Calculated properties

- gaseous TiCl(NMe2)2⁻, triplet, anion of: chlorobis(dimethylamido)titanium: ωB97X-D3(BJ) (remark: a ground state's spin is unsure) algebraically smallest sum of Hirshfeld atomic spin populations over one NMe2 ligand 0.05, highest Hirshfeld spin population ρ_spin on a single NMe₂ ligand 0.09
- gaseous HfH(NMe2)3⁻, doublet, anion of: tris(dimethylamido)hydridohafnium: ωB97X-D3(BJ) (remark: more diffuse functions might bind the anion more; the ion is at best metastable) algebraically smallest sum of Hirshfeld atomic spin populations over one NMe2 ligand 0.04, highest Hirshfeld spin population ρ_spin on a single NMe₂ ligand 0.16
- gaseous GaH(NMe2)2⁺, doublet, cation of: bis(dimethylamido)hydridogallium: ωB97X-D3(BJ) algebraically smallest sum of Hirshfeld atomic spin populations over one NMe2 ligand 0.04, highest Hirshfeld spin population ρ_spin on a single NMe₂ ligand 0.95
- gaseous GaCl(NMe2)2⁺, doublet, cation of: chlorobis(dimethylamido)gallium: ωB97X-D3(BJ) algebraically smallest sum of Hirshfeld atomic spin populations over one NMe2 ligand 0.03, highest Hirshfeld spin population ρ_spin on a single NMe₂ ligand 0.95